Simulation summary

Calculations on 4H-SiC(0001̄) with a NbPt₂ overlayer with r2SCAN yield a specific interface energy γi of 1.42 J/m2. With r2SCAN, we obtain for AlGaN₂(101̄0) with a Mo₂C overlayer a specific interface energy γi of 2.27 J/m2. With r2SCAN, we obtain for Ge(001) with an YPb₃ overlayer a specific interface energy γi of 0.30 J/m2. Calculations on Cd₂SeTe(001) with a Ho overlayer with r2SCAN yield a specific interface energy γi of -2.60 J/m2. With r2SCAN, we obtain for GaN(101̄0) with a V₂Ga₅ overlayer a specific interface energy γi of 1.77 J/m2. With r2SCAN, we obtain for ZnO(0001) with a HfRu overlayer a specific interface energy γi of -1.71 J/m2. With r2SCAN, we obtain for AlGaN₂(101̄0) with a ScNiGa₂ overlayer a specific interface energy γi of -0.57 J/m2. With r2SCAN, we obtain for Si(001) with a SrSi overlayer, with Li segregation a specific interface energy γi of 0.35 J/m2. Calculations on Si(111) with a Hf₃Si₂ overlayer, with P segregation with r2SCAN yield a specific interface energy γi of 0.71 J/m2. With r2SCAN, we obtain for AlGaN₂(0001) with a NiAs overlayer a specific interface energy γi of 1.65 J/m2. Calculations on ZnO(101̄0) with a LaPt₅ overlayer with r2SCAN yield a specific interface energy γi of 0.57 J/m2. With r2SCAN, we obtain for LaTe on SiGe(001) a specific interface energy γi of 0.47 J/m2. Calculations on InAlP₂(110) with a Cu overlayer with r2SCAN yield a specific interface energy γi of 1.03 J/m2. Calculations on CdZnTe₂(001) with a NbRh overlayer with r2SCAN yield a specific interface energy γi of 0.74 J/m2. Calculations on ZnO(0001) with a PdTe₂ overlayer with r2SCAN yield a specific interface energy γi of 1.13 J/m2. With r2SCAN, we obtain for InP(001) with a TaB overlayer a specific interface energy γi of 1.37 J/m2.